Task: estimate the ωB97M-V without VV10//ωB97X-D3(BJ) result for gaseous SiCl(OH)3 (name: chlorotrihydroxysilane).
Answer: dipole moment μ 0.65 D

Task: estimate the r²SCAN on HSE06 geometries result for the H-vacancy pair (Hᵢ–V_Si) in Si₂N₂O (disilicon dinitride oxide) in #36 (charge -2, spin 1/2, about C1 symmetry, nucleus: N with 2 Si at 1.62 to 1.63 Å, 3.09 Å from the atom with the most spin).
Answer: ¹⁴N quadrupole coupling constant e²qQ/h -1.13 MHz and local spin population from Voronoi analysis 0.059 electrons

Q: What does B2GP-PLYP-D3(BJ)//ωB97X-D3(BJ) give for OH⁻ formation from gaseous NbO(OH) by electron-induced ion-pair dissociation, leaving NbO⁺ (remark: not checked against measurements)?
A: The Eth (thermochemical, 0 K) is 10.06 eV.

Q: What does rev-vdW-DF2 give for P adlayer on the mixed Al/Ni-terminated NiAl(110) surface (0.94 nm² cell) (remark: not checked against measurements)?
A: The mean formation energy per adsorbate at 1.1 per nm², against PH₃(g) and H₂(g) is -1.07 eV, the mean formation energy per adsorbate at 4.3 per nm², against PH₃(g) and H₂(g) is -1.03 eV, the mean formation energy per adsorbate at 6.4 per nm², against PH₃(g) and H₂(g) is -0.91 eV, the mean formation energy per adsorbate at 8.5 per nm², against PH₃(g) and H₂(g) is -0.82 eV, the mean formation energy per adsorbate at 10.7 per nm², against PH₃(g) and H₂(g) is -0.72 eV and the mean formation energy per adsorbate at 12.8 per nm², against PH₃(g) and H₂(g) is -0.63 eV.

Q: What does LAK on r²SCAN geometries give for an O atom (bonded to 2 In, 1 Ga and 1 Zn; 2.70 Å from the defect) at interstitial H (charge -1; as a hydroxyl; nearest metals Ga at 2.4 Å, Zn at 2.5 Å, Zn at 2.5 Å, In at 2.6 Å and In at 3.1 Å) in amorphous InGaZnO4 of low density (5.24 g/cm³) (remark: such values missed their lab check; a learned potential made the glass; metals trap two of the electrons, and in HSE06 such forms are almost never as stable as charge +1; includes a lasting rearrangement of the glass)?
A: The NQCC C_Q for ¹⁷O is -3.13 MHz.

Q: What does DFT (PBEsol) give for h-BN-like ZnO with 66.7% Mg substitution on the cation sublattice, layers constrained to be planar (clamped to the wurtzite phase's (0001) plane at 0% biaxial strain, one quasi-random Mg32Zn16O48 cell) (remark: not checked against measurements)?
A: The a is 3.267 Å and the c-axis lattice parameter is 4.530 Å.

Task: estimate the RPBE//rev-vdW-DF2 result for an adlayer of CO on the Si termination of MnP-type RhSi(011) in the b < a < c setting (1.58 nm² cell) (remark: not checked against measurements).
Answer: mean adsorption energy per adsorbate at 0.6 per nm² (negative values mean binding) -0.81 eV, mean adsorption energy per adsorbate at 2.5 per nm² (negative values mean binding) -0.82 eV, mean adsorption energy per adsorbate at 5.1 per nm² (negative values mean binding) -0.84 eV, mean adsorption energy per adsorbate at 10.1 per nm² (negative values mean binding) -0.50 eV, mean adsorption energy per adsorbate at 10.7 per nm² (negative values mean binding) -0.40 eV and mean adsorption energy per adsorbate at 11.4 per nm² (negative values mean binding) -0.32 eV

Task: estimate the ωB97M-V//ωB97X-D3(BJ) result for gaseous HI (name: hydrogen iodide).
Answer: I 5p character of the excess-electron orbital in the fragmented anion 60 %, H 1s character of the excess-electron orbital in the fragmented anion 34 %, contribution from outside the free atoms' occupied shells to the added electron's orbital in the fragmented anion 5 % and root-mean-square radius of the orbital occupied by the excess electron in the dissociated anion 2.0 Å